First-principles data

cobalt nickel germanide (Co$_5$Ni$_2$Ge$_4$) (space group P3m1) was studied in r2SCAN meta-GGA, where its average DOS within approximately ±0.4 eV of the Fermi level equals 0.615 states/eV per atom, its spin polarization near the Fermi level equals -32.26 % and its maximum site-projected spin moment equals 1.982 μ_B.
Within HISS, a neutral hydrogen interstitial in NiSn$_2$ intermetallic (space group Fm-3m) (supercell size: 24 atoms) is found to have an average DOS within approximately ±0.4 eV of the Fermi level of 0.264 states/eV per atom.
Within r²SCAN+rVV10, a gold-for-platinum substitution (site 1 of 2) in Pt$_3$Al intermetallic (space group I4/mcm) (on 1 of 24 sublattice sites) is found to have an average DOS within approximately ±0.4 eV of the Fermi level of 0.460 states/eV per atom.
Within OFR2, a neutral Ag vacancy in ZrPd2Ag (space group P4/mmm) (32-atom cell) is found to have an average DOS within approximately ±0.4 eV of the Fermi level of 0.442 states/eV per atom.